rev-vdW-DF2 run on RuGe in Pm-3m finished: volume = 14.1 Å^3/atom
PBEsol+D3(BJ) run on tetragonal Rb2GaF5 in P4/mmm, fixed K2GaF5 cell finished: calculated bandgap energy = 5.69 eV
GGA-PBEsol run on rhombohedral Li7TaO6 in R3, +2.4% [0001] uniaxial strain finished: minimum optical phonon frequency ω_min at the Γ point (imaginary modes negative) = 183.0 cm^-1, average high-frequency dielectric constant = 3.482, directionally averaged long-wavelength refractive index = 1.866, birefringence (ne − no) = 0.065
HSE06 hybrid DFT run on triclinic AgSiF6 in P-1 finished: volume = 13.1 Å^3/atom